Computed values

r2SCAN predicts that V2TcFe in Fm-3m has a crystallographic density Dx of 8.12 g cm⁻³, an energy relative to competing phases of 93 meV/atom, a cohesion energy of 5.29 eV atom⁻¹ and a D(EF) of 0.84 per eV per atom. r2SCAN gives CsLiCa2Re2O10 in P21, no. 4 a crystallographic density Dx of 5.11 g cm⁻³, an energy relative to competing phases of 91 meV/atom and a cohesion energy of 5.41 eV atom⁻¹. r2SCAN predicts that KSc5Ir4Ag2 in P4/mmm, no. 123 has a crystallographic density Dx of 9.20 g cm⁻³, a cohesion energy of 5.36 eV atom⁻¹ and a D(EF) of 0.292 per eV per atom. r2SCAN gives zirconium titanate in P2, no. 3 a crystallographic density Dx of 4.98 g cm⁻³ and a cohesion energy of 7.11 eV atom⁻¹. Experiment gives ZrTiO4 (orthorhombic, Pbcn) a density of 5.06 g/cm³. r²SCAN+rVV10 predicts that OsPt2Sb2As2Te2 in P21 has a crystallographic density Dx of 10.83 g cm⁻³, an energy relative to competing phases of 47 meV/atom and a cohesion energy of 4.53 eV atom⁻¹. r2SCAN predicts that La2SbN in P21/m has a crystallographic density Dx of 6.32 g cm⁻³, an energy relative to competing phases of -41 meV/atom and a cohesion energy of 5.39 eV atom⁻¹. r2SCAN gives Mg12Zn7Al2 in P-3, no. 147 a crystallographic density Dx of 3.42 g cm⁻³, an energy relative to competing phases of 40 meV/atom, a cohesion energy of 1.86 eV atom⁻¹ and a D(EF) of 0.34 per eV per atom. r2SCAN predicts that ScRhGe in Ima2, no. 46 has a crystallographic density Dx of 7.47 g cm⁻³, an energy relative to competing phases of -66 meV/atom, a cohesion energy of 5.51 eV atom⁻¹ and a D(EF) of 0.44 per eV per atom. r2SCAN predicts that Ta3Hg2C2 in P-3m1, no. 164 has a crystallographic density Dx of 15.39 g cm⁻³, a cohesion energy of 6.08 eV atom⁻¹ and a D(EF) of 0.413 per eV per atom. r2SCAN predicts that MgGe2W3O12 in R-3c, no. 167 has a crystallographic density Dx of 5.44 g cm⁻³ and a cohesion energy of 5.84 eV atom⁻¹. r2SCAN predicts that Ti3Au2C2 in R-3m, no. 166 has a crystallographic density Dx of 9.91 g cm⁻³, a cohesion energy of 5.93 eV atom⁻¹ and a D(EF) of 0.515 per eV per atom. r2SCAN gives Sc6Os6Ga17 in Fm-3m, no. 225 a crystallographic density Dx of 8.96 g cm⁻³, an energy relative to competing phases of 23 meV/atom, a cohesion energy of 4.67 eV atom⁻¹ and a D(EF) of 0.36 per eV per atom. r2SCAN predicts that LaIrSe3 in Pnma has a crystallographic density Dx of 8.42 g cm⁻³, an energy relative to competing phases of 26 meV/atom and a cohesion energy of 5.06 eV atom⁻¹. r2SCAN gives Sc9GaN9 in P4/mmm, no. 123 a crystallographic density Dx of 4.49 g cm⁻³, an energy relative to competing phases of 73 meV/atom, a cohesion energy of 6.32 eV atom⁻¹ and a D(EF) of 0.11 per eV per atom. r²SCAN+rVV10 predicts that CuPSe2 in C2/c, no. 15 has a crystallographic density Dx of 4.86 g cm⁻³ and a cohesion energy of 3.45 eV atom⁻¹. r2SCAN gives CaZrP2 in I41/amd, no. 141 a crystallographic density Dx of 3.82 g cm⁻³, an energy relative to competing phases of 75 meV/atom, a cohesion energy of 5.05 eV atom⁻¹ and a D(EF) of 0.09 per eV per atom. r2SCAN predicts that Cu3AsSe2 in P-6m2, no. 187 has a crystallographic density Dx of 5.93 g cm⁻³, a cohesion energy of 3.37 eV atom⁻¹ and a D(EF) of 0.371 per eV per atom. r2SCAN predicts that Ca(N3)2 in Fddd has a crystallographic density Dx of 2.24 g cm⁻³, an energy relative to competing phases of 86 meV/atom and a cohesion energy of 4.60 eV atom⁻¹. Experiment gives it a density of 2.2 g/cm³. r2SCAN gives Rb2CaHgF6 in P-3m1, no. 164 a crystallographic density Dx of 4.63 g cm⁻³, an energy relative to competing phases of 39 meV/atom and a cohesion energy of 3.84 eV atom⁻¹. r²SCAN+U+rVV10 predicts that CuGeSiO5 in P21/c has a crystallographic density Dx of 4.08 g cm⁻³ and an energy relative to competing phases of 74 meV/atom. r²SCAN+rVV10 gives Zn5S3F4 in C2221, no. 20 a crystallographic density Dx of 4.58 g cm⁻³, an energy relative to competing phases of 52 meV/atom and a cohesion energy of 3.51 eV atom⁻¹. r²SCAN+U gives Mg7FeSi4O16 in P-1 a crystallographic density Dx of 3.38 g cm⁻³ and an energy relative to competing phases of 1 meV/atom. r²SCAN+rVV10 gives Na2CuIn3Hf3S12 in P-1 a crystallographic density Dx of 5.01 g cm⁻³, an energy relative to competing phases of 38 meV/atom and a cohesion energy of 4.68 eV atom⁻¹. r²SCAN+D4 predicts that hafnium tritelluride in P21/m, no. 11 has a crystallographic density Dx of 7.90 g cm⁻³, an energy relative to competing phases of 22 meV/atom and a D(EF) of 0.31 per eV per atom.